Computed values

Task: estimate the ωB97X-D3(BJ) result for gaseous RuCp(dmpd)⁺ (doublet, cation of: (cyclopentadienyl)(2,4-dimethylpentadienyl)ruthenium).
Answer: shortest Ru-C distance (center to ligand) 2.175 Å, longest Ru-C distance (center to ligand) 2.243 Å and Cp-Ru-dmpd angle 164 degrees